Computed values

compound	space group	case	method	remark	result	lab value
ZnTiO3	Cmc21	(010) surface, 13.7 Å film	DFT-LDA	-	calculated smallest direct gap 2.264 eV	bulk ZnTiO3 (R-3): band gap 3.1 eV
Ba₆Pd₂Zn	-	(11-20) slab, about 8 Å thick (on the ordered crystal's own axes), with Ca for the outermost Ba	HSE12+SOC	doubtful: the gap is so narrow that the bands may be crossed or inverted	calculated smallest direct gap 0.093 eV	-
KBiSeTe	R3m	-	HSE06 hybrid DFT	-	calculated smallest direct gap 1.951 eV	-
pyrite-type GeN₂	Pa-3	(001) slab, 11.7 Å film	HISS	-	calculated smallest direct gap 3.436 eV	-
Yb2OS2	P21/c	(010) surface, 6.7 Å film	HSE06 hybrid DFT	4f levels left out	calculated smallest direct gap 3.377 eV	-
Ca₂Ti₃O₈	C2/m	(110) slab, 5.2 Å film	HISS	-	calculated smallest direct gap 5.407 eV	-
CsBr₂	I4/mmm	(110) slab, 10.3 Å film	HISS+SOC	-	calculated smallest direct gap 3.527 eV	-
Na₃Ba₃As₂Bi	-	(10-10) slab, about 7 Å thick (on the ordered crystal's own axes), with Sr for the outermost Ba	HISS	-	calculated smallest direct gap 0.580 eV	-
Hf₂SnS₆	P-31m	-	HSE12s	-	calculated smallest direct gap 1.928 eV; hole mass (harmonic mean over directions) 0.858 m_e	-
CoPSe	P2₁3	(001) slab, 13.8 Å film	HSEsol	-	calculated smallest direct gap 1.119 eV	-
PbCd₄Te₅	Imm2	(100) slab, 6.9 Å film	HSE06 hybrid DFT	-	calculated smallest direct gap 1.868 eV	-
Al₅PSb₄	R3m	(11-20) slab, 4.3 Å film	HSE06 hybrid DFT	-	calculated smallest direct gap 2.319 eV	-
Na4GaI5	C2/m	(010) surface, 9.1 Å film	HISS	-	calculated smallest direct gap 4.030 eV	-
Si₂GeSn	Fmm2	(110) slab, 13.0 Å film, hydrogen-capped	HSE06 hybrid DFT	-	calculated smallest direct gap 1.429 eV	-
Cs₄BeP₂	R-3m	(10-10) slab, 5.2 Å film	HSE06 hybrid DFT	-	calculated smallest direct gap 0.412 eV	-
Na₂Nb₂Se₃S	P3m1	(11-20) slab, 5.2 Å film	HSE06 hybrid DFT	-	calculated smallest direct gap 0.720 eV	-